Calculated properties

At the rev-vdW-DF2//r2SCAN+rVV10 level, the reaction HF(g) → HF(surface, split or whole) on F-bearing a-SiO2 + 4.1 HF(ads)/nm² in a rearranged geometry (1.45 nm² slab cell) (remark: not checked against measurements; a rebuilt layer, which a real surface needn't reach; one patch of a glass that a learned potential made) shows a mean differential reaction energy over the coverage step from 2.8 per nm² to this coverage of -0.75 eV. At the DFT-r2SCAN level, Ga on Si's site next to Mg on Si's site in 4H-SiC [P63mc] (in its lowest form at each charge) (remark: the spin is unsure; not checked against measurements) shows an algebraically smallest eigenvalue of Pij, the elastic dipole tensor, in the -1 charge state with EF at the valence-band edge (positive if the crystal expands) of 13.6 eV, a P2 (principal elastic dipole components ordered P1 ≤ P2 ≤ P3, positive = expansive), q = -1, EF = E_VBM of 14.6 eV and a largest eigenvalue of the defect force-dipole tensor at charge -1, with the Fermi level at the valence band edge (positive when the defect expands the lattice) of 21.3 eV. According to rev-vdW-DF2, the band of the symmetric Ru-C stretch of CH2 bonded to C and two Ru (mixed with the skeletal bend at CH2 bonded to C and two Ru; one mode per cell) at the reacting site after the step ZnEt2 → ZnEt* + Et* on Ru(0001)-(2×2)-O (hcp hollow, 1/4 ML) (1.0 nm² per periodic cell) (remark: not checked against measurements; the product may have lower forms) has an IIR per cell (E ⊥ surface) of 0.0 km/mol. At the rev-vdW-DF2 level, atomic Cl on the Co/Si-terminated CoSi(100) surface (1.3 Cl atoms/nm², most stable site) shows a maximum host-atom displacement of 0.08 Å and an energy cost of distorting the host lattice of 0.06 eV. At the RPBE//r2SCAN+rVV10 level, the etch step *Ga + *NH2 + HCl(g) + H2O(g) → *Ga-Cl + H2O(g) + NH3(g) (HCl turning NH2 into NH3, with H2O as the proton's relay) on NH2/NH3-terminated GaN(0001) (3:1 ratio, one ligand on every top Ga) (1.05 nm² slab cell) (remark: not checked against measurements; the polar slab has an unscreened field) shows a total co-adsorption energy of the two molecules in the initial state, negative for binding of -0.25 eV, an overall reaction energy, separated reactants to separated products of -1.27 eV, a reaction energy to the adsorbed products, referenced to the separated reactants, excluding desorption of -1.27 eV and an energy required to desorb both product molecules into the gas phase of 0.00 eV. According to HSE06 on r2SCAN+rVV10 geometries, polar orthorhombic (Pca21) ZrO2 with Sc on 12.5% of the cation sites and Mo on 6.25% of the cation sites (stress-free, one quasi-random Zr26Sc4Mo2O64 cell) (remark: not checked against measurements) has a calculated band-gap energy (counting any defect levels) of 3.06 eV. At the rev-vdW-DF2 level, AlH3(N(CH3)3) adsorbed on Mo(110) precovered with 2.3 acac per nm² (1.75 nm² cell, acac: acetylacetonate) (remark: it may split as it lands; the layer has a lower arrangement that the search missed) shows a nearest surface Mo distance from adsorbate Al of 2.59 Å, a nearest surface Mo distance from adsorbate H of 1.83 Å, an internal Al-N bond length of the adsorbate of 2.05 Å, an internal C-N bond length of the adsorbate of 1.49 Å and a longest intra-adsorbate Al-H bond length of 1.81 Å. According to PBEsol on r2SCAN geometries, Mn on Mo's site in Mo3Al [Pm-3n] (rich limits set by the pure elements or spontaneous vacancies, ignoring other compounds) (remark: not checked against measurements) has a solution energy of Mn under Mo-rich conditions, relative to bulk Mn of 0.61 eV and a solution energy of Mn under Al-rich conditions, relative to bulk Mn of 0.29 eV. According to transition-state theory on ωB97M-V//r2SCAN+rVV10 with a CCSD(T) cluster correction, the reaction N-Zr(NEtMe)3* + NH3 → N-Zr(NH2)(NEtMe)2* + HNEtMe (co-reactant's ligand exchange; following N-H* + Zr(NEtMe)4 → N-Zr(NEtMe)3* + HNEtMe; the grafted Zr is bonded to one NH and one NH2 of the surface) on β-Si3N4(0001) with 6.0 NH2 and 6.0 NH per nm² (1.50 nm² cell) (remark: r2SCAN+rVV10 missed its lab check on barriers) has a log10 of the gas-surface reaction rate in s⁻¹ per free site at a reactant gas pressure of 1 Torr and 100 °C of -2.7, a log10 of the gas-surface reaction rate in s⁻¹ per free site at a reactant gas pressure of 1 Torr and 200 °C of -1.6, a log10 of the gas-surface reaction rate in s⁻¹ per free site at a reactant gas pressure of 1 Torr and 300 °C of -0.8, a log10 of the gas-surface reaction rate in s⁻¹ per free site at a reactant gas pressure of 1 Torr and 400 °C of -0.3, a log10(k/s⁻¹) from the adsorbed state at 100 °C of 0.5 and a log10(k/s⁻¹) from the adsorbed state at 200 °C of 3.2. According to B3LYP-D4/C-PCM, the third transition state in the aqueous cleavage of the Si-O bond of Si(CF3)(OH)2-OSiH3 (a cluster model of a low-k film or a silane's monolayer) by HF2⁻ (3 further explicit waters, etchant at 1 mol/L, associative path; at this point: Si-O breaks) has a Si–O_LG distance (LG: leaving group) of 2.277 Å and an imaginary frequency (absolute value) of 122 1/cm. At the DFT-HSE06 level, (Ge, Ce)-codoped t-Hf0.5Zr0.5O2 (P42/nmc) with dopants on 3.12% and 3.12% of cation sites, respectively (no applied stress, one SQS realization with cell contents Hf15Zr15GeCeO64) (remark: the same calculation in r2SCAN+rVV10 missed its lab check; functionals disagree widely) shows a one third of the trace of the static dielectric tensor at fixed strain of 57.1, a smallest principal component of the clamped static dielectric tensor of 19.4, an ε2^S (static, ε1^S ≤ ε2^S ≤ ε3^S, principal values) of 71.0 and a largest principal static dielectric constant at fixed strain of 81.0. At the BEEF-vdW on rev-vdW-DF2 geometries level, an ordered monolayer of the amine C18H39N (R-NH2 → RNH2*, R = octadecyl) on clean Cu(110) single-crystal surface (remark: not checked against measurements; a thicker slab binds a little more weakly; a small difference, which magnifies errors) shows a ΔE_rxn per additional molecule for a coverage change from 3.72 to 4.46 nm⁻² (exothermic if negative) of -1.7 eV and a ΔE_rxn per additional molecule for a coverage change from 4.46 to 5.58 nm⁻² (exothermic if negative) of -0.1 eV. At the HSE06 on r2SCAN geometries level, a Zn atom (with a share of the trapped electrons; neighbours O at 1.96, 2.01 and 2.13 Å; nearest metal Zn at 2.41 Å; 2.05 Å from the defect) at an O vacancy with one H 2.2 Å away (charge -1; as H on metal; the missing O was bonded to 1 Ga and 3 Zn; the metals nearest to the vacant site are Zn at 1.5 Å, Zn at 1.9 Å, Zn at 2.1 Å, Ga at 2.3 Å and Ga at 3.4 Å) in amorphous Ga-Zn mixed oxide with a molar Ga-to-Zn ratio of 1:1 (remark: such values missed their lab check; a learned potential made the glass; the structure isn't a minimum in HSE06; metals trap two of the electrons) shows a C_Q (e²qQ/h) of ⁶⁷Zn of -19.3 MHz and an asymmetry ηQ of the quadrupole coupling tensor of 0.66. At the RPBE//r2SCAN+rVV10 level, the ligand transfer F* + SiH4 → H* + SiH3F, which hands H to a top Ga atom (originally bonded to 3 F and 2 O) on fluorinated β-phase Ga2O3(010) with 11.6 F per square nanometre (1.37 nm² slab cell) (remark: not checked against measurements; the surface is metastable, as it has a lower form) shows a pre-reaction adsorption energy, negative for a bound state of -0.02 eV, an overall reaction energy, separated reactants to separated products of -0.44 eV, a reaction energy to the adsorbed products, referenced to the separated reactants, excluding desorption of -0.49 eV and a desorption energy of the volatile product of 0.04 eV. At the DD-RSH-CAM level, a Ba_Bi center in rhombohedral bismuth telluride (remark: this method missed its lab check) shows a most positive stable charge state of 0.00 e and a lowest stable charge state of -1 e. At the DFT-r2SCAN level, a Ga atom (bonded to 5 O; 2.69 Å from the defect) at interstitial H (charge -1; as a hydroxyl; nearest metals Ga at 2.4 Å, Ga at 2.7 Å, Ga at 2.7 Å, In at 2.7 Å and In at 2.8 Å) in In-Ga-Zn oxide (amorphous, 1:3:2 metal atomic ratio) (remark: not checked against measurements; a learned potential made the glass; metals trap two of the electrons, and in HSE06 such forms are almost never as stable as charge +1; without the cell's charged background, about 0.2 eV higher per unit of positive charge; with the core hole its sign may differ) shows an initial-state contribution to the Ga 1s binding energy shift from the average over Ga atoms in the defect-free film of -0.06 eV and a change in the atom's initial-state Ga 1s binding energy on introducing the defect of -0.06 eV.